We ran PBEsol on the band of the antisymmetric C-H stretch of CH3 bonded to C (the higher in wavenumber of 2 such; 2 modes per cell) at the reacting site after the step O-H* + Hf(MeCp)2Me(OMe) → O-Hf(MeCp)2(OMe)* + CH4 on alpha-cristobalite SiO$_2$ (101) surface carrying 4.9 × 10¹⁴ single silanols/cm² (slab model with a cell area of 1.6 nm²) (remark: the product may have lower forms) and found that its mean length of the stretching bonds is 1.101 Å.